r2SCAN+rVV10 gives In3Se2 [R-3m, no. 166] a formation enthalpy of -0.38 eV atom⁻¹. r2SCAN gives HfTaC2 [R-3m] a formation enthalpy of -0.93 eV atom⁻¹. r2SCAN gives Cr5Ga [Cmmm, no. 65] a formation enthalpy of -0.03 eV atom⁻¹. r2SCAN predicts that Na2Er2B2TeO10 [P21/c, no. 14] has a formation enthalpy of -2.67 eV atom⁻¹. r2SCAN gives MnFe6Si [Cmmm, no. 65] a formation enthalpy of -0.05 eV atom⁻¹. r2SCAN gives LiNb2Ru3 [P-3m1, no. 164] a formation enthalpy of -0.31 eV atom⁻¹. r2SCAN predicts that monoclinic scandium oxyfluoride [P21/c, no. 14] has a formation enthalpy of -4.08 eV atom⁻¹. HSE06 predicts that lithium dititanate [Ccc2, no. 37] has a formation enthalpy of -2.86 eV atom⁻¹. r2SCAN+rVV10 predicts that ZnGa2GeN4 [I-42m, no. 121] has a formation enthalpy of -0.55 eV atom⁻¹. r2SCAN gives BaGeTeO6 [P312, no. 149] a formation enthalpy of -1.98 eV atom⁻¹. r2SCAN gives Zr2Ge [P-62m, no. 189] a formation enthalpy of -0.78 eV atom⁻¹. r2SCAN predicts that KCuZrTe3 [P21/m, no. 11] has a formation enthalpy of -0.96 eV atom⁻¹. r2SCAN gives Zr5CdIn3 [P63/mcm, no. 193] a formation enthalpy of -0.34 eV atom⁻¹. r2SCAN predicts that Mg3TcN4 [P-1, no. 2] has a formation enthalpy of -0.67 eV atom⁻¹. r2SCANh predicts that dolomite-type SrSn(BO3)2 has a formation enthalpy of -2.64 eV atom⁻¹. r2SCAN gives BaCuAs [P63/mmc, no. 194] a formation enthalpy of -0.91 eV atom⁻¹. r2SCAN predicts that Ta2Ga [I4/mcm] has a formation enthalpy of -0.31 eV atom⁻¹. r2SCAN gives Zr8C3N4 [R-3m, no. 166] a formation enthalpy of -1.49 eV atom⁻¹. HSE06 predicts that CaAl2As2O7 [R32] has a formation enthalpy of -2.38 eV atom⁻¹. HSE06 gives LiAsO3 [C2/c] a formation enthalpy of -1.61 eV atom⁻¹. r2SCAN gives B2 ScAl [Pm-3m] a formation enthalpy of -0.47 eV atom⁻¹. r2SCAN predicts that L21 ScPt2In has a formation enthalpy of -1.01 eV atom⁻¹. r2SCAN gives Ti2NbO6 [P-31m, no. 162] a formation enthalpy of -3.10 eV atom⁻¹. r2SCAN gives CaAgGa [Pnma, no. 62] a formation enthalpy of -0.43 eV atom⁻¹.